Computed values

Within WC, MgCaSe₂ (R3m, rhombohedral) is found to have an effective mass of electrons of 0.74 m_0.
Au₂LaSrP₂ (P3̄m1, trigonal) was studied in r²SCAN (remark: without LO-TO splitting), where its highest phonon wavenumber at q = 0 (without LO–TO splitting) equals 243 cm^-1.
B19 RhMo (Pmma, orthorhombic) was studied in PET-OMAD-S (machine-learned potential), where its Hill shear modulus equals 108.3 GPa, its Young's modulus (Voigt–Reuss–Hill average) equals 283.6 GPa, its isotropic Poisson ratio (VRH) equals 0.310, its isotropic aggregate VP equals 5.822 km/s, its transverse acoustic velocity vT in polycrystalline form equals 3.057 km/s and its ΘD (elastic) equals 419.8 K.
Within rigid-ion Morse (force field), rutile SnO2 (P42/mnm) (+2.4% shear strain between [001] and [110]) is found to have an energy relative to the unstrained structure of 2.699 meV/atom and a τ of 3.011 GPa.
Within PET-OMat-S (machine-learned potential), rock-salt ZrO (Fm-3m) (remark: without LO-TO splitting) is found to have a highest phonon wavenumber at q = 0 (without LO–TO splitting) of 385 cm^-1.
Within r²SCAN, InB4P4Sb (I-4) is found to have a harmonic mean of the directional hole effective masses of 0.411 m_0, a Hill shear modulus of 103.6 GPa, a Young's modulus (Voigt–Reuss–Hill average) of 244.1 GPa, an elastic constant C11 of 244.6 GPa and an elastic constant C12 of 54.97 GPa.
Within LAK, Al2InBNP3 (Cm) (remark: doubtful: it includes the strain energy of another functional's geometry) is found to have an enthalpy of formation of -0.43 eV atom⁻¹.
MoW₃ (R3̄m, rhombohedral) was studied in SOGGA, where its density of states N(E) averaged over approximately EF ± 0.4 eV equals 0.514 states/eV per atom.
Within MACE-MPA-0 (machine-learned potential), ZnLiCsO₂ (P3m1, trigonal) is found to have an atomic volume of 15.3 A^3/atom.
Within r2SCAN+D3(BJ), rhombohedral Bi2Te3 (R-3m) (+1.5% uniaxial strain along [11-20]) is found to have a theoretical band gap of 0.63 eV. In experiments on unstrained Bi2Te3 (R-3m), the band gap is 0.13 eV (298 K).
WMo₂B₆ (R3̄m, rhombohedral) was studied in PET-MAD-S 1.6 (machine-learned potential) (remark: doubtful: the cell and its end members may not have kept one structure), where its mixing enthalpy with respect to P6/mmm MoB₂ and P6/mmm WB₂ equals -0.710 meV/atom.
ZnPtRhMn (F4̄3m, cubic) was studied in PBEsol+DMFT, where its maximum long-time d-shell magnetic moment in the paramagnetic phase equals 3.891 Bohr magnetons and its largest instantaneous d-electron local moment equals 4.001 Bohr magnetons.